Computed values

At the r²SCAN level, an In dangling bond with two P and one O back bonds near the interface between Al₂O₃ and In-terminated InP(001) (0.4 Å into the InP from interface 2, the lower cation-terminated (001) face of InP against Al2O3, total charge 0, reaction: among the atoms of In-H + HF, a step that breaks In-H, In-F, In-F and O-H and forms In-F and H-H) (remark: one path at one site in one model; a more direct path may be much lower; only H's modes are counted, with one too many at the saddle; not checked against measurements) shows a zero-point vibrational energy (ZPVE) correction to the forward barrier height, with H of -0.104 eV, a zero-point energy contribution to the forward reaction barrier for deuterium of -0.074 eV, a ZPE correction to the reverse activation energy (H) of -0.008 eV, a zero-point energy correction to the reverse barrier for deuterium of -0.006 eV, a ZPE(final state) − ZPE(initial state), H isotope of -0.096 eV and a reaction-energy shift from zero-point motion for ²H of -0.068 eV.
According to r²SCAN, a Ga dangling bond (backed by three N) near the interface of HfO2 on GaN(0001) (0.7 Å into the GaN from interface 1, the Ga face, (0001), of GaN against HfO2, total charge 0, reaction: Ga-H + HF → Ga-F + H2) (remark: one path at one site in one model; only H's modes are counted, with one too many at the saddle; not checked against measurements) has a zero-point vibrational energy (ZPVE) correction to the forward barrier height, with H of 0.041 eV, a zero-point energy contribution to the forward reaction barrier for deuterium of 0.029 eV, a ZPE correction to the reverse activation energy (H) of 0.069 eV, a zero-point energy correction to the reverse barrier for deuterium of 0.049 eV, a ZPE(final state) − ZPE(initial state), H isotope of -0.028 eV and a reaction-energy shift from zero-point motion for ²H of -0.020 eV.
According to rev-vdW-DF2, the dissociation of Mo(NH₂)(CO)₄* into Mo(NH₂)(CO)₃* and CO* on Mo/N-terminated β-Mo₂N(001) (remark: the barrier may be far too high, as the path may not begin at the reactant's lowest pose) has a ΔZPE‡ (forward) of -0.04 eV.
According to r²SCAN, regular network O atom close to the interface in model 2 of amorphous SiO₂ on amorphous InGaZnO₄ (2.9 Å into the amorphous SiO2 from interface 1, total charge +1, reaction: O-H → H on another O, sought towards the channel's middle) (remark: one path at one site in one model; only one step of a longer route, starting from an intermediate; only H's modes are counted; not checked against measurements) has a zero-point vibrational energy (ZPVE) correction to the forward barrier height, with H of -0.133 eV, a zero-point energy contribution to the forward reaction barrier for deuterium of -0.094 eV, a ZPE correction to the reverse activation energy (H) of -0.128 eV, a zero-point energy correction to the reverse barrier for deuterium of -0.090 eV, a ZPE(final state) − ZPE(initial state), H isotope of -0.005 eV and a reaction-energy shift from zero-point motion for ²H of -0.004 eV.
At the r²SCAN level, a dangling bond on a Ga atom back-bonded to two As and one O, near the interface between Al₂O₃ and In₀.₅Ga₀.₅As(001) terminated by cations (0.5 Å into the In0.5Ga0.5As from interface 2, the lower cation-terminated (001) face of In0.5Ga0.5As against Al2O3, total charge 0, reaction: Ga• + H2S → Ga-SH + H) (remark: one path at one site in one model; the released atom ends up bonded, not free; the end is hardly a minimum; only H's modes are counted; not checked against measurements) shows a zero-point vibrational energy (ZPVE) correction to the forward barrier height, with H of -0.161 eV, a zero-point energy contribution to the forward reaction barrier for deuterium of -0.114 eV, a ZPE correction to the reverse activation energy (H) of -0.029 eV, a zero-point energy correction to the reverse barrier for deuterium of -0.021 eV, a ZPE(final state) − ZPE(initial state), H isotope of -0.131 eV and a reaction-energy shift from zero-point motion for ²H of -0.093 eV.
According to r²SCAN, a Ge dangling bond backed by two Si and one Ge near the interface of SiO₂ on relaxed Si₀.₇₅Ge₀.₂₅(001) (1.4 Å into the Si0.75Ge0.25 from interface 1, total charge 0, reaction: Ge• + HF → Ge-F + H) (remark: one path at one site in one model; the released atom ends up bonded, not free; only H's modes are counted; not checked against measurements) has a zero-point vibrational energy (ZPVE) correction to the forward barrier height, with H of -0.199 eV, a zero-point energy contribution to the forward reaction barrier for deuterium of -0.141 eV, a ZPE correction to the reverse activation energy (H) of -0.106 eV, a zero-point energy correction to the reverse barrier for deuterium of -0.075 eV, a ZPE(final state) − ZPE(initial state), H isotope of -0.093 eV and a reaction-energy shift from zero-point motion for ²H of -0.066 eV.
According to rev-vdW-DF2, HCOOH* → HCO* + OH* on CH₂CHCH₂/Mo(110) (CH₂CHCH₂ precoverage = 2.7 nm⁻²) (supercell area of 1.12 nm²) has a ΔZPE‡ (forward) of -0.07 eV.
According to r²SCAN, a Si DB with three O nearest neighbours near the Si(001)/SiO₂ interface (model #3) (3.6 Å into the amorphous SiO2 from interface 2, total charge 0, reaction: Si• + H2S → Si-SH + H) (remark: one path at one site in one model; only H's modes are counted, with one too many at the saddle; not checked against measurements) has a zero-point vibrational energy (ZPVE) correction to the forward barrier height, with H of -0.147 eV, a zero-point energy contribution to the forward reaction barrier for deuterium of -0.104 eV, a ZPE correction to the reverse activation energy (H) of 0.032 eV, a zero-point energy correction to the reverse barrier for deuterium of 0.023 eV, a ZPE(final state) − ZPE(initial state), H isotope of -0.179 eV and a reaction-energy shift from zero-point motion for ²H of -0.127 eV.
According to rev-vdW-DF2, the reaction RuCp2* → Ru(Cp)* + (Cp)* on Ru(0001) precovered with 10.1 O per nm² (supercell area of 1.59 nm²) (remark: DFT didn't follow the whole path) has a ΔZPE‡ (forward) of -0.05 eV.
According to r²SCAN, an N vacancy near the interface of Al₀.₂₅Ga₀.₇₅N strained in-plane to the GaN(0001) lattice (4.2 Å into the GaN from interface 1, the Ga face, (0001), of GaN against Al0.25Ga0.75N, total charge +2, reaction: H in the N vacancy → the vacancy + H on a nearby anion) (remark: one path at one site in one model; the products have a lower arrangement; only H's modes are counted; not checked against measurements) has a zero-point vibrational energy (ZPVE) correction to the forward barrier height, with H of 0.010 eV, a zero-point energy contribution to the forward reaction barrier for deuterium of 0.007 eV, a ZPE correction to the reverse activation energy (H) of -0.157 eV, a zero-point energy correction to the reverse barrier for deuterium of -0.111 eV, a ZPE(final state) − ZPE(initial state), H isotope of 0.166 eV and a reaction-energy shift from zero-point motion for ²H of 0.118 eV.